According to rev-vdW-DF2//r2SCAN+rVV10, the reaction AsH3(g) → AsH2* + H* (dissociative adsorption) at facing atoms of two dimer rows (bare Si and bare Si) on unpassivated, adsorbate-free Si(001) surface, 2×1 (2.36 nm² slab cell) (remark: r2SCAN+rVV10 missed its lab check on barriers; a state with two lone dangling bonds may have a lower, spin-polarized form) has a surface reaction barrier from the adsorbed reactant, E_act of 0.09 eV, an ETS relative to separated reactants of -0.76 eV and an activation energy of the reverse reaction of 1.11 eV.

At the RPBE//r2SCAN+rVV10 level, the reaction O-AlMe(OiPr)* + H2O → O-Al(OH)(OiPr)* + CH4 (co-reactant's ligand exchange; following O-H* + AlMe2(OiPr) → O-AlMe(OiPr)* + CH4; the grafted Al is bonded to one O and one OH of the surface) on α-cristobalite SiO2(101) with 4.9 single silanols per nm² (1.63 nm² cell) (remark: r2SCAN+rVV10 missed its lab check on barriers; a lower path may exist) shows a surface reaction barrier from the adsorbed reactant, E_act of 1.19 eV, an ETS relative to separated reactants of 0.72 eV and an Eb,rev referenced to the adsorbed products of 1.99 eV.